According to ωB97M-V//PBE0-D3(BJ), gaseous Mo(C2Me2)(CO)5 (C2Me2: 2-butyne) has a ground-state spin multiplicity of 1.
At the ωB97M-V//ωB97X-D3(BJ) level, gaseous Rh(hfac)(C2H4)⁺ (cation of: (ethylene)(hexafluoroacetylacetonato)rhodium) shows a spin multiplicity of the ground state of 2.
According to ωB97M-V//ωB97X-D3(BJ), gaseous Fe(CO)⁻ (anion of: carbonyliron) (remark: spin-contaminated) has a spin multiplicity of the ground state of 4.
At the ωB97M-V//ωB97X-D3(BJ) level, gaseous Mo(CO)2(PF3)⁺ (cation of: dicarbonyl(trifluorophosphine)molybdenum) shows a spin multiplicity of the ground state of 2.
At the ωB97M-V//ωB97X-D3(BJ) level, gaseous ReF3 (name: rhenium trifluoride) shows a spin multiplicity of the ground state of 3.
According to ωB97M-V//ωB97X-D3(BJ), gaseous Ru(allyl)I(CO)2 (name: (allyl)dicarbonyliodoruthenium) has a spin multiplicity of the ground state of 1.
At the ωB97M-V//ωB97X-D3(BJ) level, gaseous Co(NMe2)2⁺ (cation of: bis(dimethylamido)cobalt) (remark: a ground state's spin is unsure) shows a spin multiplicity of the ground state of 5.
According to ωB97M-V//ωB97X-D3(BJ), gaseous MoH(OH)Cl3 has a ground-state spin multiplicity of 2.
According to ωB97M-V//ωB97X-D3(BJ), gaseous Ni(dmap)2 (name: bis(1-dimethylamino-2-propoxo)nickel) has a spin multiplicity of the ground state of 1.
According to ωB97M-V//PBE0-D3(BJ), gaseous Mn(MeCp)(CO)3 has a ground-state spin multiplicity of 1.
According to ωB97M-V//ωB97X-D3(BJ), gaseous Zr(SH)3⁺ (cation of: tris(sulfanyl)zirconium) has a spin multiplicity of the ground state of 1.
According to ωB97M-V//ωB97X-D3(BJ), gaseous AlEt2⁻ (anion of: diethylaluminium) has a spin multiplicity of the ground state of 1.